{"formula": "Ga3AlP2As2", "sg": "Amm2", "case": "neutral P vacancy defect (next to 4 Ga), 32-atom simulation cell", "xc": "r²SCAN", "avg. 1NN radial relaxation around the defect (+ outward, − inward) [Å]": -0.122, "maximum change in position of a host atom [Å]": 0.765}
{"formula": "CaCoC2O6", "sg": "R-3", "case": "neutral Co vacancy, 40-atom cell", "xc": "r²SCAN", "avg. 1NN radial relaxation around the defect (+ outward, − inward) [Å]": 0.196, "maximum change in position of a host atom [Å]": 0.300}
{"formula": "Sc3Zr", "sg": "C2/m", "case": "neutral Zr vacancy defect, 32-atom simulation cell", "xc": "r²SCAN", "avg. 1NN radial relaxation around the defect (+ outward, − inward) [Å]": 0.061, "maximum change in position of a host atom [Å]": 0.087}
{"formula": "V2WSi6", "sg": "C222", "case": "neutral W vacancy, 36-atom cell", "xc": "r²SCAN", "avg. 1NN radial relaxation around the defect (+ outward, − inward) [Å]": -0.082, "maximum change in position of a host atom [Å]": 0.150}
{"formula": "KThCuS3", "sg": "Cmcm", "case": "neutral Th vacancy, 36-atom cell", "xc": "GGA-PBEsol", "avg. 1NN radial relaxation around the defect (+ outward, − inward) [Å]": 0.025, "maximum change in position of a host atom [Å]": 0.315}
{"formula": "Ti3SiO8", "sg": "Cm", "case": "neutral Ti vacancy (5-fold site), 36-atom cell", "xc": "r²SCAN", "avg. 1NN radial relaxation around the defect (+ outward, − inward) [Å]": 0.086, "maximum change in position of a host atom [Å]": 0.734}
{"formula": "Ag3TaSe2Te2", "sg": "Cmm2", "case": "neutral Ag vacancy defect (site 2 of 2), 32-atom simulation cell", "xc": "GGA-PBEsol", "avg. 1NN radial relaxation around the defect (+ outward, − inward) [Å]": -0.197, "maximum change in position of a host atom [Å]": 0.244}
{"formula": "La7RuPt4", "sg": "Cm", "case": "neutral Pt-on-La antisite (site 6 of 7), 36-atom cell", "xc": "r²SCAN", "avg. 1NN radial relaxation around the defect (+ outward, − inward) [Å]": -0.297, "maximum change in position of a host atom [Å]": 1.067}
{"formula": "AuInTe2", "sg": "Pbcn", "case": "neutral Te-on-In antisite, 32-atom cell", "xc": "r2SCAN+D3(BJ)", "avg. 1NN radial relaxation around the defect (+ outward, − inward) [Å]": 0.201, "maximum change in position of a host atom [Å]": 0.570}
{"formula": "TaMoS2Se2", "sg": "Pmc21", "case": "neutral S vacancy (next to 1 Mo and 2 Ta), 24-atom cell", "xc": "r2SCAN+D3(BJ)", "avg. 1NN radial relaxation around the defect (+ outward, − inward) [Å]": -0.099, "maximum change in position of a host atom [Å]": 0.135}
{"formula": "CdZn3Te4", "sg": "Pmm2", "case": "neutral Te vacancy defect (next to 2 Cd and 2 Zn), 32-atom simulation cell", "xc": "r²SCAN", "avg. 1NN radial relaxation around the defect (+ outward, − inward) [Å]": -0.158, "maximum change in position of a host atom [Å]": 0.856}
{"formula": "Pd2NiZn", "sg": "Fm-3m", "case": "neutral Zn vacancy defect, 32-atom simulation cell", "xc": "r²SCAN", "avg. 1NN radial relaxation around the defect (+ outward, − inward) [Å]": -0.086, "maximum change in position of a host atom [Å]": 0.086}
{"formula": "RuRh2Ga3", "sg": "P-3m1", "case": "neutral Ru vacancy defect, 36-atom simulation cell", "xc": "r²SCAN", "avg. 1NN radial relaxation around the defect (+ outward, − inward) [Å]": -0.051, "maximum change in position of a host atom [Å]": 0.065}
{"formula": "W7Mo", "sg": "Im-3m", "case": "neutral W antisite on the Mo site, 32-atom simulation cell", "xc": "r²SCAN", "avg. 1NN radial relaxation around the defect (+ outward, − inward) [Å]": 0.002, "maximum change in position of a host atom [Å]": 0.002}
{"formula": "Ti10Ga3As3", "sg": "P-62m", "case": "neutral Ti vacancy defect (next to 3 As, 3 Ga and 2 Ti), 48-atom simulation cell", "xc": "r²SCAN", "avg. 1NN radial relaxation around the defect (+ outward, − inward) [Å]": -0.062, "maximum change in position of a host atom [Å]": 0.144}
{"formula": "Mo2P3", "sg": "P-6m2", "case": "neutral Mo vacancy, 35-atom cell", "xc": "r²SCAN", "avg. 1NN radial relaxation around the defect (+ outward, − inward) [Å]": -0.100, "maximum change in position of a host atom [Å]": 0.174}